Computed values

With transition-state theory on r²SCAN+rVV10, we obtain for the reaction Zn-O + H2 → Zn-H + H-O of one molecule with one Zn-O bond in amorphous-phase Zn₂SiO₄ (for one 3.36 Å bond chosen for a low-energy transition state, attacked Zn bonded to 3 O, leaving O bonded to 1 Si and 2 Zn at 65°, 113° and 139° to that bond) (remark: not checked against measurements; a learned potential made the glass; other bonds change too; may be several orders of magnitude too high; the search is unsure in glasses with a metal; reducing the cations instead may be far more favourable; the attacked bond doesn't fully break; a higher saddle may lie on the way; no tunnelling or back reaction) a log10 of the rate constant in s⁻¹ (once the molecule is beside the bond, 25 °C) of 7.7.

Calculations on Al(acac) adsorbed on Al-terminated NiAl(100) (acac: acetylacetonate) with RPBE//rev-vdW-DF2 (remark: the same calculation in rev-vdW-DF2 missed its lab check) yield a formation energy (against Al(s), CH4(g), H2O(g) and H2(g)) of 4.33 eV.

With RPBE, we obtain for Ag/Co(0001) (single adatom, 1.5% biaxial tensile strain) a distance to the nearest Co atom (at the easiest hop's saddle) of 2.60 Å, a height above the clean surface's outermost atom (at the easiest hop's saddle) of 2.22 Å, a Bader charge (at the easiest hop's saddle) of -0.02 e and a magnitude of its Hirshfeld spin moment (at the easiest hop's saddle) of 0.01 μB.

With r2SCAN meta-GGA, we obtain for an O atom (bonded to 1 In and 3 Zn; 2.94 Å from the defect) at two interstitial H from a split H2 (charge 0; as one H on metal and a hydroxyl; the metals nearest to either H are Zn at 1.7 Å, Zn at 1.8 Å, Zn at 2.2 Å, In at 2.6 Å and In at 2.8 Å) in amorphous In-Ga-Zn oxide (In:Ga:Zn = 2:1:3) (remark: not checked against measurements; a learned potential made the glass; with the core hole its sign may differ) an initial-state O 1s binding-energy shift (relative to its element's mean in the defect-free film) of 0.01 eV and an initial-state O 1s binding-energy shift (relative to the same atom without the defect) of 0.02 eV.

Calculations on the reaction Sc(acac)2* → Sc(CH3C(O)CHC(CH2)O)(acac)* + H* on Sc/Si-terminated ScSi(010) (axes c < a < b) (acac: acetylacetonate) with RPBE//rev-vdW-DF2 yield an activation barrier from the adsorbed reactant of 0.89 eV.

Calculations on adsorbed BH₂ on Rh(111) bearing 1.3 preadsorbed 1,1,1,5,5,5-hexafluoroacetylacetonate (hfac) groups per nm² (1.57 nm² cell, hfac: hexafluoroacetylacetonate) with rev-vdW-DF2 (remark: this method missed its lab check on clean surfaces) yield a formation energy (against BH3(g) and H2(g)) of -2.28 eV.

With DD-RSH-CAM, we obtain for an interstitial arsenic atom (Asᵢ) in BiSbTe₃ in P2/m, #10 (atomically ordered alloy) (remark: a lower state may be missing; a charge may not be stable; a further charge may be stable; this method missed its lab check) a highest stable charge of 3 e and a lowest stable charge of -1 e.

With r2SCAN meta-GGA, we obtain for an In atom (bonded to 6 O; 3.39 Å from the defect) at interstitial H (charge +1; as a hydroxyl; nearest metals Ga at 2.3 Å, In at 2.6 Å, In at 2.8 Å, Ga at 3.1 Å and In at 3.2 Å) in non-crystalline In–Ga–Zn oxide with [In]:[Ga]:[Zn] = 2:1:1 (remark: such values missed their lab check, which had only other elements; a learned potential made the glass; includes a lasting rearrangement of the glass) a quadrupole coupling C_Q of ¹¹⁵In of -248 MHz and a field-gradient asymmetry η of 0.84.

Calculations on the etch step (*O)SiF3 + CH3F(g) → *OCH3 + SiF4(g) (CH3F breaking the last Si-O back bond; once the site has reacted with 1 HF) on (0001)-oriented α-quartz (SiO₂) with surface fluorine at an areal density of 9.7 atoms/nm² (computational cell spanning 1.44 nm² in the surface plane) with r²SCAN+rVV10 (remark: one edge is a state of the slab's back) yield a highest occupied level of the slab (before the step, relative to vacuum) of -9.24 eV and a lowest unoccupied level of the slab (before the step, relative to vacuum) of -2.67 eV.

With PBEsol on HSE06 geometries, we obtain for the calcium–chlorine complex (CaZr–ClO) in monoclinic ZrO₂ in P2₁/c, #14 (charge -2, spin 1/2, on the O site with 3 Zr at a mean 2.09 Å, about C1 symmetry, nucleus: O with 4 Zr at 2.16 to 2.29 Å, 3.75 Å from the atom with the most spin) an isotropic ¹⁷O hyperfine coupling a of -0.01 MHz, an axial ¹⁷O hyperfine coupling b (A∥ = a + 2b) of -2.56 MHz, a quadrupole coupling eQVzz/h of ¹⁷O of -0.42 MHz and a net spin on the atom (in its Voronoi cell) of 0.025 electrons.

With rev-vdW-DF2//r²SCAN+rVV10, we obtain for the reaction NH3(g) + CH3* → NH2* + CH4(g) (exchange with a surface group; the molecule's H atom bonds to the surface group's C atom, and the rest of the molecule stays on the surface) at a surface Sc atom next to N on otherwise clean GaN(101̄0) surface (neighbouring N atom carrying H, lateral cell area 1.32 nm²) (remark: not checked against measurements) an activation barrier (from the adsorbed state) of 0.39 eV, a transition-state energy (relative to the separated reactants) of -1.21 eV and a reverse barrier (from the adsorbed products) of 1.04 eV.

Calculations on an O atom (bonded to 3 In; 3.79 Å from the defect) at an O vacancy holding one H (charge -1; as H on metal; the missing O was bonded to 3 In; nearest metals In at 1.7 Å, In at 1.9 Å, In at 2.3 Å, Zn at 3.0 Å and In at 3.8 Å) in amorphous InZnO_x (In/Zn = 5/1) with r2SCAN meta-GGA (remark: such values missed their lab check; a learned potential made the glass; it may ionize in a larger cell; metals trap two of the electrons, and in HSE06 such forms are almost never as stable as charge +1) yield a quadrupole coupling C_Q of ¹⁷O of 4.40 MHz and a field-gradient asymmetry η of 0.55.